Formula; Symmetry; Case; Theory; Theoretical band gap [eV]
TiSnTe4; P3m1, trigonal; at the lattice parameters of ZrSnTe4; HSE12+SOC; 0.0
SrZn2Ag3; P6/mmm, hexagonal; at the lattice parameters of SrMg2Ag3; hybrid DFT (HSE06); 0.0